- a-HfO2 with a surface OH coverage of 6.7 per nm², reaction O-H* + Zr(NMe2)4 → O-Zr(NMe2)3* + HNMe2 (Zr(NMe2)4 = tetrakis(dimethylamido)zirconium), lateral cell area 1.19 nm², under 10 Pa of gas: transition-state theory on r2SCAN+rVV10 (remark: this method missed its lab check on sticking probabilities; an upper limit; no saddle was found; one patch of a glass that a learned potential made; with estimated vibrations) log10(r_net / s⁻¹) per site at 150 °C, competing reactions neglected 4.2, log10(r_net / s⁻¹) per site at 250 °C, competing reactions neglected 4.1, log10(r_net / s⁻¹) per site at 350 °C, competing reactions neglected 4.1, log10(r_net / s⁻¹) per site at 450 °C, competing reactions neglected 4.1
- an O vacancy near the interface of SiO2 on Si3N4, 5.2 Å into the amorphous SiO2 from interface 2, at a site bonded to 2 Si: HISS (remark: one site in one model; a metastable level in HSE06; not converged with the cell's size; the same calculation in HSE06 missed its lab check) +2/+1 trap level above the valence band edge of amorphous Si3N4 1.61 eV
- beta-Si3N4 (P63/m), H_{i}-Mg_{Si} complex, charge -1, atom: Mg with 4 N at 1.91 to 2.03 Å, part of the defect: HSE06 ΔSCF on r2SCAN geometries (remark: such values missed their lab check, which had only other elements; the frozen core may make Mg's shifts 10 to 20% too large) Mg 2p core-level binding energy shift relative to substitutional Mg on the Si site in charge state -2 0.94 eV
- amorphous In-Ga-Zn-O (In:Ga:Zn = 2:1:2), O atom (bonded to 3 In and 1 Zn at 2.05 to 2.32 Å), pristine structure from quench run 1: LAK on r2SCAN geometries (remark: such values missed their lab check; a learned potential made the glass) ¹⁷O quadrupolar coupling constant C_Q -2.69 MHz
- the reaction cyclo[CCCCHCHCH]* → CCHCHCHCC* on Ir(211): harmonic transition-state theory on r2SCAN+rVV10//rev-vdW-DF2 (remark: the same calculation in rev-vdW-DF2 missed its lab check on barriers) log10 k_fwd (s⁻¹) at 200 °C 3.5, log10 k_fwd (s⁻¹) at 300 °C 5.1, log10 k_fwd (s⁻¹) at 400 °C 6.3, common logarithm of the rate constant of the back reaction in s⁻¹ at 300 °C 1.3
- interstitial O in amorphous In-Ga oxide (In:Ga = 2:1), at a site where it rests at charge 0 as a peroxide ion, with O bonded to In at 2.12 Å, In at 2.19 Å, and O bonded to In at 2.22 Å, In at 2.25 Å, In at 2.35 Å: DD-PBE0 (remark: a learned potential made the glass; not checked against measurements, and a related check on crystals missed; a single hole may be bound too weakly; one site in one model) trap depth E_c − E_t (0/−) 0.37 eV, trap depth E_c − E_t (−/2−) 1.80 eV, trap level E_t − E_v (0/−) 2.94 eV, trap level E_t − E_v (−/2−) 1.51 eV
- clean (0001) facet of Ru, reaction Ru(cymene)(chd) → C16H21Ru* + H* (by C-H scission; Ru(cymene)(chd) = (1,3-cyclohexadiene)(p-cymene)ruthenium) at a full inhibitor layer of aniline (bound by aniline → C6H6N* + ½ H2; 1.9 per nm²), 1.57 nm² supercell: optB88-vdW//r2SCAN+rVV10 (remark: not checked against measurements) ΔE_TS (vs. separated reactants) -0.22 eV, activation barrier from the adsorbed state 1.08 eV, inhibitor-induced shift in transition-state energy (inhibited minus uninhibited surface, each at its best site) 1.52 eV, reaction energy to the adsorbed products, relative to the separated reactants -0.71 eV
- the aqueous cleavage of the Zr-O bond of Zr(OH)3-OZr(OH)3 (a cluster model of ZrO2) by F⁻, 3 further explicit waters, etchant at 1 mol/L, an alternative to the lowest path found, a path on which the metal first binds the new group: r2SCAN-D4/SMD//B3LYP-D4 (remark: this method missed its lab check; the metal has fewer neighbors than in many solids, so may react far more easily than its film; the metal may hold too few waters; ωB97M-V's barriers on metals are below measured ones; forms with a further bridge, which can be much lower, were left out) Gibbs energy of activation at 25 °C taken as the largest increase from the reactants or any preceding minimum 49.8 kJ mol⁻¹
- pair of neutral Ne and Ge atoms in vacuum, most stable electronic state found: scalar-relativistic r2SCAN HOMO level at 1.6 Å separation -4.17 eV, HOMO level at 1.8 Å separation -4.28 eV, HOMO level at 2 Å separation -4.39 eV, HOMO level at 2.2 Å separation -4.48 eV, HOMO level at 2.4 Å separation -4.55 eV, HOMO level at 2.6 Å separation -4.60 eV
- OH-terminated amorphous SiO2 (4.1 OH nm⁻²), band of the bend of OH bonded to Si (mixed with the Si-O stretch of OH bonded to Si; one mode per cell) at the reacting site after the step O-H* + SiHCl3 → O-SiHCl2* + HCl, cell area 1.5 nm²: r2SCAN+rVV10 (remark: such values missed their lab check in r2SCAN+rVV10; one small patch, and a learned potential made the glass; the product may have lower forms) harmonic wavenumber 899 cm-1
- amorphous Al2O3 film on amorphous InGaZn4O7, In atom (bonded to 5 O at 2.04 to 2.50 Å; 4.6 Å into the amorphous InGaZn4O7 from the interface) in a stack: r2SCAN ΔSCF on HSE06 geometries (remark: atoms' shifts narrowly missed their lab check; one small model of the interface) In 3d core-level shift with respect to the mean binding energy in the a-InGaZn4O7 interior 0.42 eV
- amorphous InGaZnO4 quenched at 3 K/ps, O atom (neighbours Ga at 1.94 Å (which has 5 O), Zn at 2.01 Å (4 O), In at 2.06 Å (4 O); 2.79 Å from the defect) at an O vacancy (charge 0; the missing O was bonded to 1 Ga and 2 Zn; nearest metals Ga at 1.4 Å, Zn at 1.8 Å, Zn at 1.9 Å, Ga at 2.9 Å and Ga at 3.0 Å): HSE06 on r2SCAN geometries (remark: such values missed their lab check; a learned potential made the glass; the sign means little, as η is near 1) ¹⁷O quadrupolar coupling constant C_Q 4.76 MHz, asymmetry parameter η of the electric field gradient tensor 0.97
- gaseous SbOF, name: fluorooxoantimony: binary-encounter-Bethe (BEB) theory on Hartree-Fock orbitals with an ωB97M-V threshold (remark: not checked against measurements) total EI cross section (100 eV) 6.07 Å², total EI cross section (200 eV) 5.09 Å², total EI cross section (500 eV) 3.14 Å², total EI cross section (1000 eV) 1.94 Å²
- wurtzite AlN with Sc on 25% of the cation sites, (0001) film at 0% biaxial strain, one quasi-random Al36Sc12N48 cell, single domain: r²SCAN (remark: not checked against measurements) effective d33 of a film clamped by its substrate, along the film normal 8.67 pm/V
- reactant complex for gas-phase abstraction from Pt(CH3)2(CO)2 by atomic hydrogen to give Pt(CH2)(CH3)(CO)2 and H2, S = 1/2: ωB97M-V//ωB97X-D3(BJ) (remark: not checked against measurements) ΔH(298 K) relative to separated reactants 1.1 kJ mol⁻¹
- atomic F adsorbed on fluorinated β-Ga2O3(010), with 2.9 terminal F and 8.7 bridging F per nm², adsorbate surface density 0.73 × 10¹⁸ m⁻²: ωB97M-V//r2SCAN+rVV10 (remark: not checked against measurements; the surface is metastable, as it has a lower form; a bond of the surface opens) E_ads (negative for stable adsorption) -1.25 eV, E_ads (vs. ½ F2) -0.43 eV
- gas-phase reaction HfCpCl3 + Si(NH2)4 → Hf(NHSi(NH2)3)CpCl2 + HCl, second reactant: a molecular model of an amino group; surface modeled: silicon nitride: transition-state theory with Eckart tunneling on r2SCAN-D4//ωB97X-D3(BJ) (remark: not checked against measurements; the pair has a much lower bound form, so the molecule may stay on the site instead; another of the model's groups binds in the highest saddle, which may lie too low) log10 k at 100 °C (high-pressure limit, k in cm³ molecule⁻¹ s⁻¹) -16.5, log10 k at 200 °C (high-pressure limit, k in cm³ molecule⁻¹ s⁻¹) -16.5, log10 k at 300 °C (high-pressure limit, k in cm³ molecule⁻¹ s⁻¹) -16.5, log10 k at 400 °C (high-pressure limit, k in cm³ molecule⁻¹ s⁻¹) -16.6
- ZrO2:Ti (Pca2₁, Ti on 3.12% of cation sites), zero pressure, single Zr31TiO64 SQS realization, uniform (no nucleation or domain walls) switching through the tetragonal phase: r2SCAN+rVV10 (remark: not checked against measurements) transition-state energy for polarization switching, relative to the initial polar state 37.3 meV per formula unit, energy difference between the reversed and initial states at fixed dopant positions 0.0 meV per formula unit, P_s along c (ΔP/2) 53.2 μC/cm²
- amorphous In-Ga-Zn oxide (In:Ga:Zn = 4:2:3), O atom (bonded to 1 In and 2 Ga; 3.05 Å from the defect) at an O vacancy (charge 0; the missing O was bonded to 2 In and 2 Zn; nearest metals In at 1.7 Å, In at 2.2 Å, Zn at 2.2 Å, Zn at 2.6 Å and In at 3.4 Å): r²SCAN (remark: such values missed their lab check; a learned potential made the glass) ¹⁷O quadrupolar coupling constant C_Q 5.59 MHz, asymmetry parameter η of the electric field gradient tensor 0.81
- the reaction 11/2 [Al(N(CH3)2)3]2(g) + RuF5(g) → RuAl6(s) + 5 Al(N(CH3)2)2F(g) + 23/2 HN(CH3)2(g) + 23/2 CH3NCH2(g): optB88-vdW//rev-vdW-DF2 (remark: this method missed its lab check, putting depositions too far uphill) electronic energy of reaction 18.75 eV, reaction Gibbs energy at 200 °C with all gaseous species at partial pressures of 1 bar -0.75 eV, reaction Gibbs energy at 300 °C with all gaseous species at partial pressures of 1 bar -4.51 eV, reaction Gibbs energy at 400 °C with all gaseous species at partial pressures of 1 bar -8.23 eV
- clean (110) facet of W, reaction Mo(cht)(CO)3 → C10H7MoO3* + H* (by C-H scission; Mo(cht)(CO)3 = tricarbonyl(cycloheptatriene)molybdenum) at a full inhibitor layer of trimethoxy(propyl)silane (bound by Si(nPr)(OMe)3 → SiC5H13O2* + CH2O* + ½ H2; 2.0 per nm²), 1.48 nm² supercell: r2SCAN+rVV10 (remark: not checked against measurements; an unconfirmed saddle; the inhibitors move aside, over an unknown barrier) ΔE_TS (vs. separated reactants) 1.39 eV, activation barrier from the adsorbed state 2.27 eV, inhibitor-induced shift in transition-state energy (inhibited minus uninhibited surface, each at its best site) 7.50 eV
- gaseous H2, name: hydrogen: r2SCAN-D4//ωB97X-D3(BJ) adiabatic ionisation potential (AIP) 15.20 eV
- Si0.5Ge0.5(100)-(2×1) with its dimer atoms each bearing one Cl, etch step (*Ge)2GeCl2 + Cl2(g) → (*Ge)GeCl3 + *GeCl (Cl2 breaking the Ge-Ge back bond; once the site has reacted with 1 Cl2), at a site where one Ge atom starts bonded to Cl at 2.14, Cl at 2.25, Ge at 2.43, Ge at 2.53 Å, 1.22 nm² cell: transition-state theory on RPBE//r2SCAN+rVV10 (remark: r2SCAN+rVV10 missed its lab check on barriers; a lower path may exist; includes the strain of a crowded layer; one random arrangement of the alloy) log10 of the pseudo-first-order rate constant in s⁻¹ per free site, from the gas at 1 Torr and 25 °C -17.2, log10 of the pseudo-first-order rate constant in s⁻¹ per free site, from the gas at 1 Torr and 250 °C -8.8, log10 of the pseudo-first-order rate constant in s⁻¹ per free site, from the gas at 1 Torr and 600 °C -4.1
- Ti-substituted SnO2 (P42/mnm, Sn-site dopant fraction x = 6.25%, N_Ti = 1.7×10²¹ cm⁻³), periodically repeated neutral dopants, lattice constants fixed at the undoped r2SCAN values, no SOC: LAK on r2SCAN geometries (remark: not checked against measurements) electron–dopant scattering potential (rms matrix element × cell volume) for states 0.82 Å⁻¹ apart and 1.90 eV from the band edge 69 eV Å³
- otherwise H-covered 4H-SiC(000-1), reaction SiHCl3(g) → SiHCl2* + Cl* (dissociative adsorption) at two neighbouring top atoms (bare C and bare C), 0.98 nm² cell: HSE06-D3(BJ)//r2SCAN+rVV10 (remark: r2SCAN+rVV10 missed its lab check on barriers; a spin crossing wasn't calculated; its electronic state is in doubt) activation energy from the adsorbed state 0.77 eV, relative energy of the transition state (zero = separated reactants) 0.19 eV, reverse barrier 3.44 eV, overall activation energy, largest rise from any state to a later one 0.77 eV
- dissociation of adsorbed SiClI3 into adsorbed SiI3 and an adsorbed Cl atom on Ni-terminated δ-Ni2Si(100) (axes b < a < c): optB88-vdW//rev-vdW-DF2 (remark: not checked against measurements) ΔE of reaction with adsorbates at infinite separation -1.32 eV
- aqueous-phase acidic hydrolysis of the silicon–nitrogen bond by H3O⁺ in silicon nitride modeled as the Si(OH)3-NH2 cluster, 6 extra explicit H2O, [etchant] = 1 M, associative alternative to the lowest pathway found: PBE0-D3(BJ)/SMD//B3LYP-D4 (remark: this method missed its lab check; ωB97M-V's Si-N barriers are far below those from measured etch rates) Gibbs energy of activation at 25 °C taken as the largest increase from the reactants or any preceding minimum 35.7 kJ mol⁻¹
- selenium substituting for tin in a free-standing black-phosphorus-like puckered SnSe monolayer: dielectric-dependent range-separated hybrid r2SCAN (remark: a shallow level, mostly set by the cell's size; depends on the cell's size; the same atoms are lower as another defect; one charge is never the lowest in HSE06 (negative U); an unsure charge correction; such values missed their lab check) trap level E_t − E_v (−/2−) 0.76 eV, trap depth E_c − E_t (−/2−) 1.43 eV, ε(-1/-2) − E_vac -4.32 eV
- gas-phase reaction Si(SiMe3)Cl3 → SiCl3 + SiMe3: a collision-limit estimate on ωB97M(2)//PBE0-D3(BJ) (remark: not checked against measurements) log10 of the upper-bound first-order rate constant (s⁻¹) in the high-pressure limit at 200 °C -19.3, log10 of the upper-bound first-order rate constant (s⁻¹) in the high-pressure limit at 300 °C -12.5, log10 of the upper-bound first-order rate constant (s⁻¹) in the high-pressure limit at 400 °C -7.7
- monoclinic ZrO2 (P21/c), Ge_{Zr}-C_{O} complex, charge +2, on the O site with 3 Zr at 2.05 to 2.16 Å, atom: O with 1 C at 1.28 Å and 2 Zr at 2.21 to 2.46 Å, 1.3 Å from the defect: r2SCAN ΔSCF (remark: such values missed their lab check) O 1s XPS chemical shift vs. the equivalent site in the defect-free crystal 3.05 eV, O 1s core-level shift with respect to the site-averaged pristine bulk value 2.83 eV, initial-state O 1s binding-energy shift with respect to the corresponding site in the pristine crystal 2.57 eV, final-state term of the O 1s CLS (referenced to the equivalent site in the defect-free bulk) 0.48 eV
- gas-phase reaction BMe2(iBu) → BHMe2 + Me2C=CH2: ωB97M-V//PBE0-D3(BJ) (remark: not checked against measurements) reaction enthalpy at 298 K 118.5 kJ mol⁻¹, free energy change ΔG for the reaction at 298 K, 1 bar 68 kJ mol⁻¹, free energy change ΔG for the reaction at 500 K, 1 bar 32 kJ mol⁻¹, free energy change ΔG for the reaction at 700 K, 1 bar -3 kJ mol⁻¹
- reaction RuF4* → RuF3* + F* on Al-terminated RuAl(100) precovered with 5.6 CH3 per nm², surface cell area 1.07 nm²: harmonic transition-state theory on r2SCAN+rVV10//rev-vdW-DF2 (remark: the same calculation in rev-vdW-DF2 missed its lab check on clean surfaces' barriers; the layer rearranges into a higher form than its reference, and a lower one may exist) log10 k_fwd (s⁻¹) at 200 °C 5.4, log10 k_fwd (s⁻¹) at 300 °C 6.8, log10 k_fwd (s⁻¹) at 400 °C 7.8, log₁₀(k_−1/s⁻¹), reverse step, per site with θ = 1 for each reacting adsorbate, T = 300 °C -3.7